{"compound": "θ-Al2O3", "space_group": "C2/m", "system": "vacancy of Al, charge -2, spin 1/2, on the Al site with 4 O at a mean 1.77 Å, about Cs symmetry, nucleus: Al with 4 O at 1.73 to 1.77 Å, 3.18 Å from the atom with the most spin", "method": "PBEsol on HSE06 geometries", "²⁷Al quadrupolar coupling constant [MHz]": -5.43, "spin density integrated over the atom's Voronoi cell [electrons]": 0.000}
{"compound": "w-aluminium nitride", "system": "H in an interstitial position, charge 0, spin 1/2, about C3v symmetry, nucleus: Al with 4 N at 1.88 to 1.90 Å, 3.69 Å from the atom with the most spin, mean of 3 alike", "method": "DD-PBE0 on HSE06 geometries", "remark": "this charge is never the stable one", "²⁷Al quadrupolar coupling constant [MHz]": 1.86, "spin density integrated over the atom's Voronoi cell [electrons]": 0.004}
{"compound": "diamond cubic elemental silicon", "space_group": "Fd-3m", "system": "complex formed by Au at a substitutional site and Al at a substitutional site, charge +1, spin 1/2, about Cs symmetry, nucleus: Al with 3 Si at 2.42 to 2.44 Å and 1 Au at 2.56 Å, part of the defect, 3.98 Å from the atom with the most spin", "method": "HSE06", "²⁷Al quadrupolar coupling constant [MHz]": 18.6, "η_Q": 0.12, "spin density integrated over the atom's Voronoi cell [electrons]": 0.013, "l = 0 projected spin population in the atom's PAW sphere [electrons]": -0.001, "p-projected spin magnetization within the atom's PAW sphere [electrons]": 0.002, "d-projected spin magnetization within the atom's PAW sphere [electrons]": 0.003}